baddeleyite-type hafnium(IV) oxide, C-S pair (C_O–S_O), charge -1, spin 1/2, on the O site with 4 Hf at a mean 2.20 Å and the O site with 3 Hf at a mean 2.08 Å, about C1 symmetry, nucleus: Hf with 6 O at 2.10 to 2.23 Å, 1 C at 2.20 Å and 1 S at 3.02 Å, 2.2 Å from the atom with the most spin by PBEsol on HSE06 geometries (remark: this charge is never the stable one; the isotropic part lacks core polarization) → A_iso(¹⁷⁷Hf) -3.47 MHz, ¹⁷⁷Hf dipolar HFC A_dip (A∥ = A_iso + 2A_dip) 1.05 MHz